DFT results

DFT (r2SCAN) run on CrWV₂ in Fm-3m finished: E_form = 0.0 eV per atom